Task: estimate the r2SCAN+rVV10 result for the reaction O-SiHMe2* + O3 → O-SiMe2(OOOH)* (oxidant's insertion; following O-H* + SiH2Me2 → O-SiHMe2* + H2; the grafted Si is bonded to one O of the surface) on α-cristobalite SiO2(101) terminated by 4.9 non-geminal single silanol groups per nm² (surface supercell of 1.63 nm²) (remark: not checked against measurements).
Answer: adsorption energy before reaction (negative if bound) -0.38 eV, energy of the product relative to the separated reactants -3.90 eV and energy of the product at the best site found, relative to the separated reactants -4.09 eV

Q: What does DFT-r2SCAN give for the vacancy–chlorine complex (VZn–ClSe) in zinc-blende ZnSe (ground-state configuration in each charge state) (remark: not checked against measurements)?
A: The lowest eigenvalue of the elastic dipole tensor in charge state -1, with the Fermi level at the VBM (positive for lattice expansion) is -5.0 eV, the middle eigenvalue of the elastic dipole tensor, charge state -1, EF at the valence band maximum (positive for lattice expansion) is -5.0 eV and the highest principal component of the elastic dipole tensor, P_max (charge state -1, Fermi level at the valence band maximum, positive for expansion of the host) is -4.1 eV.

Task: estimate the r2SCAN on HSE06 geometries result for the tantalum–magnesium complex (TaHf–MgHf) in HfZrO4 (Pc) (polar orthorhombic phase, Hf and Zr in alternate (001) planes, charge 0, spin 1/2, about C1 symmetry, nucleus: O with 1 Hf at 2.06 Å and 2 Zr at 2.06 to 2.17 Å, 2.82 Å from the atom with the most spin) (remark: in a test radical the isotropic part was over 25% off the all-electron value).
Answer: ¹⁷O A_iso -5.77 MHz and anisotropic ¹⁷O hyperfine coupling constant b (A∥ = a + 2b) -4.48 MHz

Q: What does LAK on r2SCAN geometries give for an O atom (bonded to 3 In and 1 Ga; 3.65 Å from the defect) at interstitial H (charge -1; as a hydroxyl; nearest metals Zn at 2.4 Å, In at 2.5 Å, Zn at 2.7 Å, In at 2.8 Å and In at 3.0 Å) in amorphous 4:1:1 indium-gallium-zinc oxide (remark: such values missed their lab check; a learned potential made the glass; it may ionize in a larger cell; metals trap two of the electrons, and in HSE06 such forms are almost never as stable as charge +1)?
A: The C_Q (e²qQ/h) of ¹⁷O is -2.84 MHz.

Q: What does HSE06//r2SCAN+rVV10 give for the removal of one surface atom as SiF4(g) on F-passivated Si(111) slab, one F per top Si atom, with 5.2 F per square nanometre adsorbed on it (cell area 1.15 nm²) (remark: not checked against measurements; a rebuilt layer, which a real surface needn't reach; an upper bound)?
A: The removal energy at the easiest site found, with any ligands taken from the surface is 1.41 eV.

Q: What does RPBE give for monoclinic Ni3Sn4 (C2/m) (isotypic with Ni3Sn4 (b < c < a, β = 105°), stretched along [100] with all other stresses free to relax)?
A: The true stress in tension at 12.1% strain is 9.26 GPa, the true stress in tension at 12.5% strain is 9.19 GPa, the true stress in tension at 13.1% strain is 8.91 GPa, the true stress in tension at 13.8% strain is 6.73 GPa and the true stress in tension at 15% strain is 6.71 GPa.

Task: estimate the optB88-vdW//rev-vdW-DF2 result for the reaction 22/5 Ti5Si3(s) + Si2Cl6(g) → 19/5 Ti5Si4(s) + 3 TiCl2(s) (remark: not checked against measurements).
Answer: ZPE-uncorrected reaction energy (electronic energies only) -6.50 eV, reaction free energy ΔG(T = 200 °C, pi = 1 bar for each gas) -4.98 eV, reaction free energy ΔG(T = 300 °C, pi = 1 bar for each gas) -4.68 eV and reaction free energy ΔG(T = 400 °C, pi = 1 bar for each gas) -4.38 eV

Q: What does TASK on r2SCAN+rVV10 geometries give for the short-circuited Pd(110)/Pca2_1-Hf0.5Zr0.5O2(001)/Pd(110) heterostructure (8 cation layers, ordered cation arrangement, fcc palladium pseudomorphic to the film, single ferroelectric domain, abrupt junctions, P relative to centrosymmetric cubic fluorite) (remark: the same calculation in HSE06 missed its lab check; an electrode reconstructed)?
A: The n-type Schottky barrier with polarisation pointing away from the interface is 2.98 eV, the conduction-band offset from the electrode Fermi level (P toward the interface) is 3.47 eV, the p-type Schottky barrier with polarisation pointing away from the interface is 2.36 eV and the φBp at the interface where P points from the film into the electrode is 1.86 eV.

Q: What does DFT-r2SCAN give for a Ga atom (bonded to 4 O; 3.02 Å from the defect) at interstitial H (charge +1; as a hydroxyl; nearest metals Ga at 2.4 Å, Ga at 2.4 Å, Ga at 2.8 Å, Ga at 3.0 Å and Ga at 3.1 Å) in amorphous Ga-Zn oxide (Ga:Zn = 5:1) (remark: such values missed their lab check; a learned potential made the glass; the sign means little, as η is near 1)?
A: The quadrupole interaction constant C_Q of the ⁷¹Ga nucleus is 18.0 MHz and the ηQ is 0.98.

Q: What does transition-state theory on PBEsol with r2SCAN+rVV10's prefactor give for a single Mg adatom at an A step (with a square microfacet) of Re(0001) (remark: the same calculation in r2SCAN+rVV10 missed its lab check on barriers; only a scale, as the barrier is under 3 kT)?
A: The adatom jump rate per path on the terrace at 25 °C is 1.7e+11 s⁻¹, the adatom jump rate per path on the terrace at 100 °C is 3e+11 s⁻¹, the adatom jump rate per path on the terrace at 250 °C is 5.6e+11 s⁻¹ and the adatom jump rate per path on the terrace at 400 °C is 7.9e+11 s⁻¹.

Q: What does TASK on r2SCAN geometries give for ZnO (hexagonal, P63mc) with 6.25% Ta occupancy on the Zn site (2.6×10²¹ cm⁻³) (q = 0 dopants in a periodic supercell, undoped-host r2SCAN lattice parameters, 1 site symmetry, scalar-relativistic) (remark: not checked against measurements; the host is distorted throughout the cell; another form is close in energy, and other methods may prefer it; its carriers are neither clearly free nor bound)?
A: The VBM energy of the doped crystal relative to the pristine VBM, after alignment at the host cores is -0.031 eV, the spectral weight retained by the valence band edge is 52 % and the percentage contribution of tantalum to the valence band maximum (VBM) is 0.1 %.

Task: estimate the HSE06 ΔSCF on r2SCAN+rVV10 geometries result for a surface O atom (bonded to Ti; accepting an H bond from N, accepting an H bond from O; 0.2 Å below the adsorbate-free surface's top heavy atom) beside reacted NEt3 (turned into C6H16N (with H from the slab, with no bond to the surface)) on TiO2(001) (anatase, hydroxylated, terminal OH at 4.7 nm⁻²) (at a coverage of 0.78/nm²) (remark: the real surface's full reconstruction is left out; other products may be lower).
Answer: BE(O 1s) relative to E_vac of the surface prior to adsorption (single-line experimental calibration) 535.23 eV and O 1s core-level shift with respect to the substrate line -0.52 eV

Q: What does harmonic transition-state theory on r2SCAN+rVV10//rev-vdW-DF2 give for the dissociation of adsorbed SiH3OCH(CH3)2 into adsorbed SiH2OCH(CH3)2 and H on the Si/Ti-terminated Ti5Si3(0001) surface (remark: the same calculation in rev-vdW-DF2 missed its lab check on barriers; the saddle has no imaginary mode on a rigid slab; run without spin, with rev-vdW-DF2's change with spin added; the program warned about an electronic state; the barrier may be too low, as DFT didn't follow the whole path; it probably has a faster way to split; the saddle is mainly another motion than the bond's breaking)?
A: The log10 of the reaction probability per incident gas molecule at 300 °C is 0.0.

Task: estimate the HISS result for osmium on the tin site (OsSn) in rutile SnO2 (net magnetization 2 μB (q = +2), 3 μB (q = +1), metastable geometry for q = +2) (remark: such values missed their lab check).
Answer: photon energy of vertical emission on electron capture at charge +2, if radiative 2.04 eV, E_abs for electron photoemission to the conduction band from q = +1 (vertical) 3.98 eV, classical (Franck-Condon) emission energy for radiative hole capture at charge +1 0.07 eV and vertical excitation energy from the VBM to the defect level, initial charge state +2 2.01 eV

Q: What does DFT-r2SCAN give for silicon on the carbon site (SiC) in hexagonal MoC (P-6m2) (rich limits from the elemental reference phases or the onset of spontaneous vacancy formation, neglecting secondary compound phases) (remark: not checked against measurements)?
A: The solution energy of Si under Mo-rich conditions, relative to bulk Si is 2.48 eV and the solution energy of Si under C-rich conditions, relative to bulk Si is 2.90 eV.

Q: What does DFT-r2SCAN give for carbon on the oxygen site (CO) in α-Al2O3 (R-3c)?
A: The minimum C–O interatomic distance in charge state +6 is 1.18 Å, the off-center displacement of C (charge state +6) is 2.15 Å, the minimum C–O interatomic distance in charge state +5 is 1.25 Å and the off-center displacement of C (charge state +5) is 1.66 Å.